Formula & Space group & System & Theory & Remark & Result \\
\hline
Co6BSn2 & P-62m & keeping the Co6BGe2 lattice & PBEsol & - & ⟨d_NN⟩ 2.185 Å; average distance from the Sn site to its 11 nearest neighbors 2.508 Å \\
LaGa2 & P6/mmm & -1% [1-100] uniaxial strain & HSE06 & without LO-TO splitting & highest-frequency Γ mode without LO–TO splitting 255 cm-1 \\
NiAs-type VS & P63/mmc & at 7.5 GPa & r2SCAN & - & ΔV/V_0 -4.024 % \\
Ge3SbO4F3 & P1 & keeping the Ge3PO4F3 lattice & HSE06 & - & theoretical energy gap 3.18 eV \\
C10H8Cl2CuI2N2 & P-1 & +0.5% [100] uniaxial strain & r2SCAN+D3(BJ) & - & net spin moment 0.04 μ_B/atom \\
NbVSi3C5 & P3m1 & - & SevenNet-l3i5 (machine-learned potential) & - & E_f -0.05 eV/atom \\
BeCuGaSe3 & Cc & - & PBEsol & - & theoretical energy gap 0.92 eV \\
Cs2AuAs & Cmcm & - & MS2 & doubtful: it includes the strain energy of another functional's geometry & E_f -0.48 eV/atom \\